Calculations on LaMoN2 in P4/mmm with DFT (PBEsol) yield a Debye temperature (elastic) of 541.4 K.
With LC-ωPBE, we obtain for trigonal MgBeZn₂S₄ in P3m1, no. 156 (remark: without LO-TO splitting) a highest phonon wavenumber at q = 0 (without LO–TO splitting) of 621 1/cm.
With r2SCAN meta-GGA, we obtain for orthorhombic BaSrCu₃O₅ in Amm2, no. 38 an average distance d_avg from Ba to the 8 nearest atoms of 2.725 Å.
With DFT (PBEsol), we obtain for hexagonal Zr₃NiAgCuAl₃ in P6̄, no. 174 a formation energy from the elements of -0.48 eV/atom.